Simulation summary

With MACE-MPA-0 (machine-learned potential), we obtain for a neutral O vacancy (site 1 of 2) in BaO2 (Pnma) (24-atom cell, O-rich) a defect formation enthalpy ΔH_f of 1.0 eV.
Calculations on a neutral vanadium self-interstitial in α-VSr₂O₄ (35-atom supercell, referenced to the pure elements) with r2SCAN (remark: doubtful: it includes the strain energy of another functional's geometry) yield a defect formation enthalpy ΔH_f of 3.3 eV.
Calculations on a neutral Ge interstitial in Ge2SiN4 (Cc) (28-atom cell, from the pure elements) with r2SCAN+D3(BJ) (remark: doubtful: it includes the strain energy of another functional's geometry) yield a defect formation enthalpy ΔH_f of 8.3 eV.
Calculations on a neutral Al vacancy in TiAl (P-6m2) (36-atom cell, Al-rich) with revTPSS (remark: doubtful: it includes the strain energy of another functional's geometry) yield a defect formation enthalpy ΔH_f of 2.7 eV.
Calculations on the neutral Ni vacancy (site 2 of 2) in NiPdGeSi (Pm, no. 6) (32-atom supercell, referenced to the pure elements) with PET-OMat-S (machine-learned potential) yield a defect formation enthalpy ΔH_f of 1.3 eV.
Calculations on a neutral Al-on-P antisite (3-fold site) in Al5BN4P2 (P3m1) (36-atom cell, from the pure elements) with PBE (remark: doubtful: it includes the strain energy of another functional's geometry) yield a defect formation enthalpy ΔH_f of 2.6 eV.
Calculations on a neutral Si-on-Ge antisite in zinc-blende Si₀.₅Ge₀.₅ (supercell size: 54 atoms, chemical potential limit: Ge-rich) with r2SCAN yield a defect formation enthalpy ΔH_f of -0.1 eV.
Calculations on a neutral F interstitial in WTaS₂Se₂ (P3m1, no. 156) (24-atom supercell, referenced to the pure elements) with PET-MAD-S 1.6 (machine-learned potential) (remark: doubtful: it includes the strain energy of another functional's geometry) yield a defect formation enthalpy ΔH_f of -1.3 eV.
With SevenNet-l3i5+D3(BJ) (machine-learned potential), we obtain for the neutral Ga vacancy (site 1 of 3) in Ga₃ScO₆ (Cm, no. 8) (30-atom supercell, referenced to the pure elements) a defect formation enthalpy ΔH_f of 8.4 eV.
Calculations on the neutral Si vacancy in beta-strontium disilicide (I4₁/amd, no. 141) (supercell size: 30 atoms, chemical potential limit: Sr-rich) with r2SCAN+rVV10 (remark: doubtful: it includes the strain energy of another functional's geometry) yield a defect formation enthalpy ΔH_f of 0.0 eV.
Calculations on a neutral S vacancy in wurtzite CdS (P63mc) (36-atom cell, Cd-rich) with LDA (remark: doubtful: it includes the strain energy of another functional's geometry) yield a defect formation enthalpy ΔH_f of 2.4 eV.
Calculations on the neutral Hf vacancy (site 1 of 2) in Hf₃CN₂ (C2/m, no. 12) (30-atom supercell, referenced to the pure elements) with SevenNet-l3i5 (machine-learned potential) yield a defect formation enthalpy ΔH_f of 3.7 eV.
Calculations on the neutral Nb vacancy (site 4 of 4) in Nb₄Ta₂AsP₅ (Cm, no. 8) (36-atom supercell, referenced to the pure elements) with SevenNet-0 (machine-learned potential) yield a defect formation enthalpy ΔH_f of 1.9 eV.
With MACE-MPA-0 (machine-learned potential), we obtain for a neutral B interstitial in orthorhombic dicobalt silicide (supercell size: 24 atoms, chemical potential limit: Si-rich) a defect formation enthalpy ΔH_f of 1.5 eV.
Calculations on the neutral Ga vacancy (site 1 of 2) in AlGa₅N₆ (P31m, no. 157) (36-atom supercell, referenced to the pure elements) with PBEsol yield a defect formation enthalpy ΔH_f of 7.6 eV.
Calculations on the neutral P vacancy (next to 6 Y) in TlY₃P₄ (Pm-3m, no. 221) (32-atom supercell, referenced to the pure elements) with MACE-MPA-0 (machine-learned potential) yield a defect formation enthalpy ΔH_f of 2.6 eV.
With optB88-vdW, we obtain for the neutral P vacancy (next to 1 Al and 3 Ga) in ordered Ga₀.₂₅Al₀.₇₅P₀.₇₅As₀.₂₅ (R3m, no. 160) (32-atom supercell, referenced to the pure elements) (remark: doubtful: it includes the strain energy of another functional's geometry) a defect formation enthalpy ΔH_f of 2.9 eV.
Calculations on a neutral Ga-on-Hf antisite in Ga₃Ti₂Hf₃ (P6₃/mcm, no. 193) (32-atom supercell, referenced to the pure elements) with SevenNet-0 (machine-learned potential) yield a defect formation enthalpy ΔH_f of 0.4 eV.
Calculations on the neutral Zn vacancy in L12 Zn₃Nb (supercell size: 32 atoms, chemical potential limit: Zn-rich) with PBEsol yield a defect formation enthalpy ΔH_f of 2.5 eV.
Calculations on the neutral N vacancy (site 3 of 4) in Ge₃N₄ (germanium nitride) (P31c, no. 159) (supercell size: 28 atoms, chemical potential limit: N-rich) with PET-OMat-S+D3(BJ) (machine-learned potential) yield a defect formation enthalpy ΔH_f of 2.7 eV.
Calculations on a neutral Te-on-Se antisite (3-fold site) in a sheet of GeSb₂Se₂Te₂ (28-atom supercell, referenced to the pure elements) with MACE-MPA-0+D3(BJ) (machine-learned potential) yield a defect formation enthalpy ΔH_f of 0.2 eV.
With PBE, we obtain for a neutral H interstitial in Zn₂MgO₃ (P2/m, no. 10) (48-atom supercell, referenced to the pure elements) a defect formation enthalpy ΔH_f of 1.9 eV.
With PBE+D3(BJ), we obtain for a neutral Se self-interstitial in 2H-molybdenum diselenide (supercell size: 24 atoms, chemical potential limit: Se-rich) a defect formation enthalpy ΔH_f of 3.9 eV.
Calculations on the neutral O vacancy (next to 2 Nb) in TiNbSr₂O₆ (P4/mmm, no. 123) (30-atom supercell, referenced to the pure elements) with PBE (remark: doubtful: it includes the strain energy of another functional's geometry) yield a defect formation enthalpy ΔH_f of 6.0 eV.
With MACE-MPA-0 (machine-learned potential), we obtain for the neutral In vacancy (site 2 of 4) in ordered In₀.₈Ga₀.₂P (Cm, no. 8) (30-atom supercell, referenced to the pure elements) a defect formation enthalpy ΔH_f of 3.2 eV.
Calculations on a neutral Bi-on-Se antisite (6-fold site) in BiSb₃Se₂Te₄ (Cm, no. 8) (30-atom supercell, referenced to the pure elements) with vdW-DF (remark: doubtful: it includes the strain energy of another functional's geometry) yield a defect formation enthalpy ΔH_f of 1.8 eV.
Calculations on the neutral S vacancy (2-fold site) in NbGaS₂Se₂ (Pm, no. 6) (24-atom supercell, referenced to the pure elements) with r2SCAN (remark: doubtful: it includes the strain energy of another functional's geometry) yield a defect formation enthalpy ΔH_f of 0.9 eV.
Calculations on a neutral C vacancy (site 2 of 3) in SnC (P63mc) (36-atom cell, Sn-rich) with PBE+D3(BJ) (remark: doubtful: it includes the strain energy of another functional's geometry) yield a defect formation enthalpy ΔH_f of 2.3 eV.
Calculations on the neutral N vacancy in HfTiCN (R3m, no. 160) (28-atom supercell, referenced to the pure elements) with PBE yield a defect formation enthalpy ΔH_f of 2.7 eV.
Calculations on a neutral P-on-N antisite in B₄PN₃ (P-43m, no. 215) (64-atom supercell, referenced to the pure elements) with LDA (remark: doubtful: it includes the strain energy of another functional's geometry) yield a defect formation enthalpy ΔH_f of 2.5 eV.
With PBE, we obtain for a neutral Se vacancy in Cd2ZnSSe2 (I-4m2) (30-atom cell, from the pure elements) a defect formation enthalpy ΔH_f of 2.5 eV.
With PBEsol, we obtain for a neutral H interstitial in Al₆WZr (C2/m, no. 12) (+1% biaxial strain in the (001) plane ({101} in the parent tetragonal cell), 24-atom supercell, referenced to the pure elements) a defect formation enthalpy ΔH_f of 0.3 eV.